Compound, Symmetry, System, Theory, Remark, Result
cubic Mo3Si, "Pm-3n, cubic", "antisite mixing between the sublattices, long-range order parameter 0.89, where 1 is ordered and 0 random, atoms at rest, averaged over directions", PBEsol + Kubo-Greenwood, not checked against measurements, ρ_res 68.7 μΩ cm
a-TaN, -, "melt-quenched, atoms at rest", r2SCAN + Kubo-Greenwood on PBEsol geometries, "this method missed its lab check on glasses; the true value may be far higher, owing to localization; a learned potential made the glass", residual dc resistivity 310 μΩ cm
a-NiSi, -, "melt-quenched, atoms at rest", LDA + Kubo-Greenwood on PBEsol geometries, the same calculation in r2SCAN missed its lab check on glasses; a learned potential made the glass, residual dc resistivity 158 μΩ cm